Computed values

Compound & Symmetry & System & Method & Remark & Result & experimental value \\
\hline
ordered Ba0.5Sr0.5Zn & P4/mmm, tetragonal & neutral Sr on the Ba site, 32-atom simulation cell, with respect to the elemental phases & HSE06 & doubtful: it includes the strain energy of another functional's geometry & E_f -0.02 eV & - \\
In5Rh2 & C2/m, monoclinic & - & LDA & - & DOS within ~0.2 eV of EF 0.319 states/eV per atom & - \\
VCo2NiSi5 & P3m1 & - & SevenNet-0 (machine-learned potential) & - & lowest q = 0 optical phonon frequency ν_opt (minus sign if imaginary) 52.59 cm⁻¹ & - \\
RhSc6As2 & P-62m, hexagonal & (10-10) surface plane, 12.7 Å thick & HSE06 & - & calculated energy gap 0.00 eV & - \\
Nb5Ta8 & P-1, triclinic & - & PBEsol & - & DOS within ~0.4 eV of EF 1.298 states/eV per atom & - \\
NbTa2P & Cmcm, orthorhombic & - & HSE06 & - & calculated energy gap 0.00 eV & - \\
ε-InSe & P-6m2 & Ru substituting for Se (site 1 of 2), 1 in 16 & LDA & doubtful: it includes the strain energy of another functional's geometry & substitutional energy 4.27 eV & - \\
AuSn3Sb2 & I4/mmm & In substituting for Sn (next to 4 Au and 2 Sb), 1 in 15 & rev-vdW-DF2 & - & DOS within ~0.4 eV of EF 0.471 states/eV per atom & - \\
magnesium hafnate & R-3, rhombohedral & (10-11) surface plane, 17.5 Å thick & r2SCAN & - & surface energy per unit area 1.66 J m⁻² & - \\
PbCl2-type calcium fluoride & - & neutral interstitial F, 48-atom supercell, Ca-rich conditions & r2SCAN & - & E_f 7.56 eV & - \\
CeCs2I6 & P-3m1, trigonal & - & r2SCAN & - & cell volume per atom 47.9 Å³ per atom & - \\
Zn4Cu4Hf & I4/mmm, tetragonal & In atom occupying a Zn lattice site, substitution level 1/12 & SevenNet-l3i5 (machine-learned potential) & - & substitutional energy 0.42 eV & - \\
Sr3Mg2Au3Sn & Amm2 & - & N12 & - & calculated energy gap 0.00 eV & - \\
Al2InAs3 & P1, triclinic & neutral Al on the In site (site 2 of 2), simulation box of 24 atoms & r2SCAN & - & avg. 1NN radial relaxation around the defect (+ outward, − inward) -0.125 angstrom; maximum host-atom displacement 0.141 angstrom & - \\
TiZrSe2Te2 & - & P atom occupying a Te lattice site (site 4 of 4) in a sheet, substitution level 1/12 & r2SCAN & - & DOS within ~0.4 eV of EF 0.199 states/eV per atom & - \\
YNiAlGa & Cmc21 & - & PBEsol & - & DOS within ~0.4 eV of EF 0.452 states/eV per atom; Hill shear modulus 56.65 GPa; VRH-averaged elastic modulus E 142.9 GPa; energy of mixing ΔE_mix (reference states: YNiGa2 and YNiAl2, both in space group Cmcm) -0.972 meV per atom; Poisson's ratio (Voigt–Reuss–Hill average) 0.261; polycrystalline P-wave velocity 5.421 km s⁻¹ & - \\
barite-type TlO4Cl & - & (100) surface plane, 9.3 Å thick & mTASK & - & VBM depth below vacuum 7.40 eV & - \\
NbTiHfN3 & P3m1, trigonal & (11-20) surface plane, 4.6 Å thick & r2SCAN & - & DOS within ~0.2 eV of EF 0.550 states/eV per atom & - \\
NiCoTa & I4mm, tetragonal & (100) surface plane, 4.7 Å thick & MVS & doubtful & calculated energy gap 0.00 eV & - \\
HgAg2GeS3Se & Cm, monoclinic & (010) surface plane, 7.9 Å thick & HSE06 & - & VBM depth below vacuum 6.77 eV & - \\
Sr2CoWO6 & I4/m & (100) surface, 8.3 Å film & r2SCAN & not the ground state & VBM depth below vacuum 4.25 eV & - \\
Ti2V4W3 & P-3m1 & (10-10) surface, 11.3 Å film & r2SCAN & - & calculated energy gap 0.00 eV & - \\
Al2CS & I-42d, tetragonal & (110) surface plane, 7.1 Å thick & rMS-RPBEl & - & electron affinity χ 3.34 eV & - \\
AlNiPdHf & P6_3mc, hexagonal & Cu atom occupying a Ni lattice site, substitution level 1/8 & MS-B86bl & - & DOS within ~0.4 eV of EF 0.514 states/eV per atom & - \\
chalcopyrite copper gallium diselenide & - & Bi atom occupying a Se lattice site, substitution level 1/16 & r2SCAN & - & calculated maximum bandgap in the neighbourhood of the Fermi energy 0.248 eV; calculated HOMO-LUMO gap 0.000 eV & undoped CuGaSe2 (chalcopyrite, I-42d): band gap = 1.68 eV (300 K) \\
CuBO2 & I-42d, tetragonal & (110) surface plane, 15.2 Å thick & PBEsol & - & VBM depth below vacuum 4.76 eV & - \\
Ga3In2PAs4 & Cm, monoclinic & neutral vacant Ga site (next to 2 As and 2 P), 30-atom simulation cell, with respect to the elemental phases & r2SCAN & doubtful & E_f 3.95 eV & - \\
Al4C3 & C2/m & - & LAK & - & median photon energy of the optical transitions 6.712 eV & - \\
VMoTe4 & P-3m1, trigonal & - & r²SCAN+rVV10 & - & lattice parameter along the a axis 3.572 angstrom; c-axis length 28.17 angstrom & - \\
In4Ga3As6Sb & Cm & Sn substituting for As (site 2 of 6), 1 in 18 & LDA & doubtful: it includes the strain energy of another functional's geometry & substitutional energy 1.27 eV & - \\
Ba2Sb2O7 & Cmcm, orthorhombic & - & MACE-MPA-0 (machine-learned potential) & - & formation energy -2.11 eV/atom & - \\
ZnCoO2 & Pc, monoclinic & neutral vacant Co site, 32-atom simulation cell, with respect to the elemental phases & PBEsol & - & E_f 0.09 eV & - \\